## gas-phase pre-insertion complex of WO2Cl2 and GeH2 leading to WO2(GeH2Cl)Cl, singlet
ωB97X-D3(BJ) results
entropy with respect to the infinitely separated reactants (298 K, 1 bar): -156.3 J/(mol K)
W–H distance for the extra bond between the two reactants: 1.87 Å
MBO of the extra W–H bond between the two reactants: 0.51
O–Ge distance for the extra bond between the two reactants: 1.96 Å
MBO of the extra O–Ge bond between the two reactants: 0.55
net charge of the first reactant fragment from Hirshfeld population analysis: -0.11 e

## Si(111) functionalized with CH3 at one per top Si atom, one impact of a neutral 50 eV Ar atom, incident along the normal, on a line that passes 1.03 Å from H 2.3 Å above the top and 1.30 Å from H 2.3 Å above the top, slab at 0 K, depths below the host's highest atom, negative above it
r2SCAN molecular dynamics results
remark: one trajectory, not a mean
distance between the projectile and the closest atom at time 27.5 fs: 2.27 Å
distance between the projectile and the closest atom at time 32.2 fs: 2.18 Å
distance between the projectile and the closest atom at time 54.1 fs: 2.07 Å
distance between the projectile and the closest atom at time 62.1 fs: 1.52 Å
distance between the projectile and the closest atom at time 88.6 fs: 2.37 Å
distance between the projectile and the closest atom at time 187.4 fs: 2.71 Å

## N_O-F complex near the a-Al2O3/a-InGaZnO4 interface, 6.5 Å into the amorphous InGaZnO4 from interface 1
HISS results
remark: one site in one model; includes a wider rearrangement of the stack; its depth differs with its charge; not checked against measurements
binding energy Eb referenced to an isolated F atom, positive for a bound state, with the defect charge unchanged at +1: 4.36 eV
fluorine binding energy (positive when bound, relative to the free atom) for EF at the bottom of the conduction band of amorphous InGaZnO4: 4.27 eV

## wurtzite zinc oxide [P6_3mc], copper–sodium defect pair (Cu(Zn)–Na(Zn)), charge 0, spin 1, about Cs symmetry, nucleus: O with 1 Cu at 1.89 Å and 3 Zn at 2.02 to 2.04 Å, 1.89 Å from the atom with the most spin, mean of 2 alike
HSE06 results
p-orbital spin population in the atom's PAW sphere: 0.212 electrons

## strontium fluoride [Fm-3m], fluorite-type structure, in shear on (001) along [110], other stresses relaxed
r²SCAN results
remark: past the first instability in r2SCAN
bond length d of the most stretched F–F pair at a shear strain of 24.5%: 3.207 Å
bond length d of the most stretched F–F pair at a shear strain of 28%: 3.316 Å
bond length d of the most stretched F–F pair at a shear strain of 31.5%: 3.441 Å

## adsorbate-free Pd(111), F atom (in F2N; bonded to N; one of 2 alike) of reacted NF3 (split into F2N (on Pd) and F (on Pd)), coverage 0.95 per nm²
PBEsol ΔSCF on r2SCAN+rVV10 geometries results
remark: not checked against measurements; other products may be lower
F 1s BE shift (after adding the work function of the surface without adsorbates, reference: F attached to N in NF3 vapor): -4.52 eV

## clean GeO2(110) (rutile), reaction Ge(hfac)3* + Hhfac(g) → Ge(hfac)4* + H* (on O) at a top Ge atom (originally bonded to 5 O), 1.43 nm² cell
RPBE//r2SCAN+rVV10 results
remark: not checked against measurements; a state may be metastable; crowded by its periodic images; sensitive to the slab's thickness
reaction energy of the ligand's uptake: 0.62 eV

## zirconium disilicide [Cmcm], argon at an interstitial site, most stable site, Ar takes a site of Si and pushes that atom out, Ar next to 2 Zr and 7 Si, host Si displaced off the lattice sites
r²SCAN results
net Bader charge of argon: -0.23 e
Ar Bader volume: 15.7 Å^3

## hydrogen-free a-SiOC containing 9 at.% carbon (Si42C10O64 cell), reaction Si-C + H2S → Si-SH + H-C of one molecule with one Si-C bond, at one 1.97 Å bond picked for a low product, with the attacked Si bonded to 3 O and 1 C, and the leaving C to 4 Si at angles of 100°, 110° and 111° to the bond
transition-state theory on r2SCAN+rVV10 results
remark: not checked against measurements; the glass is a bond-switching model; the highest of 2 saddles; no tunnelling or back reaction
log10 of the frequency factor in s⁻¹ at 25 °C, zero-point term included: 11.4
decadic logarithm of the rate coefficient in s⁻¹ for a molecule in the site neighbouring the bond at 400 °C: -6.0
log10 of the reaction rate per bond in s⁻¹ at 400 °C, in equilibrium with the gas at 1 bar: -9.6
log10 of the frequency factor in s⁻¹ at 400 °C, zero-point term included: 10.9
decadic logarithm of the rate coefficient in s⁻¹ for a molecule in the site neighbouring the bond at 900 °C: 1.1
log10 of the reaction rate per bond in s⁻¹ at 900 °C, in equilibrium with the gas at 1 bar: -3.5

## clean (101) face of TiO2 in the anatase structure, surface O atom (bonded to 2 Ti, and to Al of the adsorbate; level with the adsorbate-free surface's top heavy atom) beside intact adsorbed AlMe2(OiPr), coverage 0.86 per nm²
PBEsol ΔSCF on r2SCAN+rVV10 geometries results
remark: its lab check passed, but had no case like this
O 1s core-level binding energy (CLBE, from the surface's pre-adsorption vacuum level, aligned to one measured peak): 536.09 eV
ΔBE(O 1s) vs. the substrate peak: 0.42 eV

## Co(CO)3(NO) adsorbed on (100)-oriented, Co/Si-terminated CoSi after prior adsorption of 5.1 CH3 per nm², 1.17 nm² cell
rev-vdW-DF2 results
remark: this method missed its lab check on clean surfaces; the surface itself rearranges; the layer rearranges into a higher form than its reference, and a lower one may exist; an adsorbed state may be short-lived
chemisorption or physisorption energy (negative if bound): -2.07 eV

## a-In-Ga-O (cation ratio In:Ga = 3:1), In atom (bonded to 5 O; to 6 O without the defect; 2.77 Å from the defect) at an O vacancy holding one H (charge +1; as H on metal; the missing O was bonded to 4 In; nearest metals In at 1.9 Å, In at 2.3 Å, In at 2.6 Å, In at 2.8 Å and In at 3.3 Å)
r²SCAN results
remark: not checked against measurements; a learned potential made the glass; without the cell's charged background, about 0.2 eV higher per unit of positive charge; with the core hole its sign may differ
initial-state ΔBE(In 1s) vs. the In mean in the defect-free film: 0.47 eV
initial-state ΔBE(In 1s) vs. the same atom without the defect: 0.07 eV

## α-cristobalite SiO2(101) surface with 4.9 single silanol groups per nm², band of the symmetric C-H stretch of CH3 bonded to N (6 modes per cell) at the reacting site after the step Zn-O-H* + Hf(NMe2)4 → Zn-O-Hf(NMe2)3* + HNMe2 (earlier: ZnMe2 binds at O-H and loses Me as CH4, then H2O replaces the grafted group's Me with OH, releasing CH4), 1.6 nm² cell
PBEsol results
remark: not checked against measurements; the product may have lower forms; rough, from few k-points
in-plane infrared intensity Ix + Iy per cell: 390 km/mol

## monoclinic P21/c HfO2 co-doped with La (6.25%) and P (6.25%) on the cation sublattice, stress-free, one quasi-random Hf28La2P2O64 cell
r²SCAN results
average clamped static dielectric constant: 19.4
smallest principal value of εr^S (static): 15.8
intermediate principal value of the clamped static dielectric tensor: 18.0
highest principal static k value at fixed strain: 24.3

## vacancy of Mo beside O on Te's site in free-standing monolayer 2H-MoTe2
dielectric-dependent range-separated hybrid r2SCAN results
remark: the defect holds the carrier little better than the perfect sheet does; a charge is only barely stable; such values missed their lab check
(−/2−) defect level above the top of the valence band: 1.76 eV
(−/2−) defect level below the bottom of the conduction band: 0.14 eV
position of the -1/-2 defect transition level relative to E_vac: -3.63 eV

## product complex of the gas-phase protolysis Cu(iPr-amd) + CH3CH(CH3)OH → Cu(CH3CH(CH3)O) + HiPr-amd, singlet; HiPr-amd: N,N'-diisopropylacetamidine, iPr-amd: N,N'-diisopropylacetamidinate
r2SCAN-D4//ωB97X-D3(BJ) results
remark: not checked against measurements
enthalpy minus the summed enthalpies of the isolated reactants, all at 298 K: -177.2 kJ/mol

## dissociation of adsorbed Ni(PF3)4 into adsorbed Ni(PF3)3 and PF3 on the Ni/Si-terminated NiSi(111) surface bearing 2.6 H atoms per nm², 1.54 nm² cell
RPBE//rev-vdW-DF2 results
saddle-point energy with respect to the gaseous reactant: 1.63 eV

## Si dangling bond backed by N_2O, with added S, in the interface region of Si4O5N2 on a Si(001) substrate, 4.1 Å into the amorphous Si4O5N2 from interface 1
TASK results
remark: one site in one model; shallow levels aren't counted; a lower structure may be missing; the passivant also bonds to other atoms
charge state stable for all Fermi levels in the Si band gap: -1 e

## SiO2 on the polar faces of 4H-SiC (model 4), C atom (bonded to 1 H at 1.08 Å and 3 C at 1.64 to 1.65 Å; 0.9 Å from the defect's centre; 0.9 Å into the 4H-SiC from the interface at the Si face (0001) of 4H-SiC) at a regular C-C bond with added F (charge -1; 0.2 Å into the 4H-SiC from the interface at the Si face (0001) of 4H-SiC) in a stack
HSE06 results
remark: one small model of the interface; the passivant doesn't stay bonded at the defect
q_IAO(C) in the ground state: -0.10 e

## clean In2O3(111) (bixbyite, space group Ia-3), surface In atom (bonded to 5 O, and to Cl of the adsorbate; 0.9 Å below the adsorbate-free surface's top heavy atom; one of 2 alike) beside reacted HCl (split into Cl (on In) and H (on O)), coverage 0.56 per nm²
r2SCAN+rVV10 results
remark: other products may be lower
smallest bond length d(In–O): 2.12 Å
largest bond length d(In–O): 2.29 Å
r(In_surf–Cl_ads): 2.65 Å

## Pt in place of one Si atom in the top plane of the Mo/Si-terminated tetragonal MoSi2(110) surface
RPBE on rescaled rev-vdW-DF2 geometries results
remark: the same calculation in rev-vdW-DF2 missed its lab check on pure metals
ΔE_sub (Pt from Pt(s), Si to Si(s)): -0.64 eV
E_seg (vs. equivalent site 4.5 Å deep, negative when this site is preferred): -2.83 eV

## As-doped Σ9 (114)[1-10] symmetric tilt grain boundary in bcc Mo, one solute atom per 0.84 nm²
r²SCAN results
remark: not checked against measurements
surface segregation energy from a substitutional site in bulk Mo, solute at its most stable site on either fracture surface (negative if bound): -3.30 eV

## Ir-Al compound IrAl [Pm-3m], iodine trapped by the iridium vacancy, I next to 8 Al and 6 Ir, including the vacancy's formation, I taken from I2 gas, removed Ir referred to the pure element
RPBE on rescaled r2SCAN geometries results
remark: not checked against measurements; the real crystal is probably full of vacancies, unlike this ideal one
E_sol (no ZPE): 7.81 eV
energy of dissolution (r2SCAN ZPVE included): 7.83 eV

## N diffusion along the coincidence interface of Cu(111) with Ta-terminated trigonal Ta2N(0001), matched at 13:9 surface cells, rotated by 13.9°, Ta2N strained by -1.2% and -1.2%
r²SCAN results
remark: this method missed its lab check; an idealized interface; some host atoms leave their sites in the lowest form
segregation energy, E_seg, with respect to the most stable bulk site in Cu (negative for attraction): -2.63 eV

## the reaction AlH2* + CuI* → AlH2I* + Cu* on Al/Cu-terminated θ-CuAl2(101)
rev-vdW-DF2 results
remark: this method puts whole depositions too far uphill
reaction energy relative to isolated adsorbed species, without coadsorbate interactions: 0.02 eV

## bare θ-TaN(0001), ending in Ta, surface Ta atom (bonded to 3 N and H, and to C and Si of the adsorbate; level with the adsorbate-free surface's top heavy atom; one of 2 alike) beside reacted SiMe3Cl (split into C2H6Si (on Ta), CH3 (on Ta) and Cl (on Ta)), coverage 1.12 per nm²
PBEsol ΔSCF on r2SCAN+rVV10 geometries results
remark: its lab check passed, but had no case like this; the surface is metastable, as it has a lower form; other products may be lower
ΔBE(Ta 4f7/2) vs. the substrate peak: -0.62 eV

## the reaction MoBr4* + SiCl3* → MoBr3* + SiBrCl3* on Si-terminated Mo5Si3(110)
rev-vdW-DF2 results
remark: this method missed its lab check; the path's real top is probably higher; only an estimate, as no saddle converged
reaction barrier referenced to the separately adsorbed reactants: 0.98 eV

## pristine α-Al2O3(0001), surface Al atom (bonded to 3 O, and to C of the adsorbate; 0.3 Å above the adsorbate-free surface's top heavy atom) beside intact adsorbed CF2, coverage 0.73 per nm²
PBEsol ΔSCF on r2SCAN+rVV10 geometries results
remark: its lab check passed, but had no case like this; at best metastable, as a reacted form is lower
ΔBE(Al 2p3/2) vs. the substrate peak: 0.07 eV

## one oxygen atom introduced into the amorphous Cu50Ta50 structure, in one cell, at the highest saddle of the easiest endless path, with nearby atoms Cu 1.93, Ta 2.01, Ta 2.06, Ta 2.36 Å away, without zero-point energy
RPBE on rescaled r2SCAN geometries results
remark: not checked against measurements; for H in metallic glasses such barriers are mostly above the measured ones; a learned potential made the glass
overall activation barrier per atom for permeation from triplet O2 in the gas phase: -1.63 eV
diffusion activation energy ED: 1.73 eV

## chlorine diffusion along the (10-11)[1-210] symmetric tilt grain boundary in hexagonal close-packed ruthenium
RPBE results
remark: the same calculation in r2SCAN missed its lab check
segregation energy, E_seg, with respect to the most stable bulk site in Ru (negative for attraction): -0.61 eV

## gaseous Sc(CH3CH2O)Cp2
ωB97X-D3(BJ) results
permanent electric dipole moment (μ): 0.72 D

## platinum [Fm-3m], (354)-oriented surface, unreconstructed, vicinal to (111)
RPBE on rescaled PBEsol geometries results
remark: not checked against measurements
work function Φ: 5.4 eV
expt.: Pt (fcc, Fm-3m): work function = 5.65 eV (polycrystal)